DFT results

Cu3Au-type PtCu3, (111) facet, 8.6 Å film; PBE; surface energy per unit area 1.37 J m⁻²
WMoO6 (Pmc21); HSE06@PBE; calculated minimum vertical band gap 3.904 eV
NbWS4 (P-6m2), Sb substituting for S (next to 3 Nb), 6.25% Sb; PBE+D3(BJ); unit-cell edge length a 3.192 Å; c 12.46 Å; ⟨d⟩ from the doped site to its 3 NNs 2.926 Å; relative variation of the volume per atom 1.878 %
tetragonal ordered Sn0.5Si0.5C (P-4m2, tetragonal); PBEsol (remark: doubtful: it includes the strain energy of another functional's geometry); ΔH_mix relative to SiC (F-43m) and SnC (F-43m) 101.6 meV per atom
rhombohedral WMoS2Se2 (R3m, rhombohedral), chlorine-for-sulfur substitution (ClS) (next to 3 W), 1 in 8; r²SCAN+D3(BJ); unit-cell edge length a 3.236 Å; c 38.03 Å; ⟨d⟩ from the doped site to its 3 NNs 2.518 Å; relative variation of the volume per atom -0.039 %
rhombohedral Sc2F3Br3 (R3, rhombohedral), two-dimensional (2D) nanosheet, 3 layers; PBE0+D3(BJ) (remark: doubtful); ionisation energy 5.50 eV
orthorhombic IrPdGe2 (Pmc2_1, orthorhombic); PBEsol; density of states N(E) averaged over approximately EF ± 0.2 eV 0.186 states/eV per atom
HfIrSi2 (Pmn21); PBEsol; density of states N(E) averaged over approximately EF ± 0.2 eV 0.404 states/eV per atom